an adsorbed antimony cluster of 6 atoms on single-layer WSe2 (non-reacted adsorption configuration) was studied in rev-vdW-DF2 (remark: the same calculation in r2SCAN+rVV10 missed its lab check; the flat form isn't level), where its energy of the heaped or upright form less the flat-lying form equals -1.64 eV. Within RPBE, a 5-atom Ag cluster on bare TiC(100) (unreacted with the surface) (remark: the same calculation in r2SCAN+rVV10 missed its lab check) is found to have an energy of the heaped or upright form less the flat-lying form of -0.17 eV. W_3 on TiN(111) with the next N plane completely substituted by O (non-reacted adsorption configuration) was studied in GGA-PBEsol (remark: the same calculation in r2SCAN+rVV10 missed its lab check; rests on an intact structure that is metastable against reacting with the surface; an idealized termination), where its energy of the heaped or upright form less the flat-lying form equals -0.32 eV. Al5 cluster on Cu(100) (non-reacted adsorption configuration) was studied in GGA-PBEsol (remark: the same calculation in r2SCAN+rVV10 missed its lab check; a larger cell may hold a lower, longer shape), where its energy of the heaped or upright form less the flat-lying form equals 0.31 eV. Within r2SCAN+rVV10, platinum cluster (n = 2) on a bare alpha-phase Al2O3(0001) substrate (non-reacted adsorption configuration) (remark: this method missed its lab check; the flat form isn't level) is found to have an energy of the heaped or upright form less the flat-lying form of 0.73 eV. a 4-atom Co cluster on bare WC(0001), ending in W (unreacted with the surface) was studied in RPBE (remark: the same calculation in r2SCAN+rVV10 missed its lab check), where its energy of the heaped or upright form less the flat-lying form equals 0.99 eV. Within GGA-PBEsol, Al5 cluster on Ag(111) (non-reacted adsorption configuration) (remark: the same calculation in r2SCAN+rVV10 missed its lab check) is found to have an energy of the heaped or upright form less the flat-lying form of 0.60 eV. Within r2SCAN+rVV10, an adsorbed antimony cluster of 2 atoms on single-layer MoS2 (non-reacted adsorption configuration) (remark: this method missed its lab check) is found to have an energy of the heaped or upright form less the flat-lying form of 0.06 eV.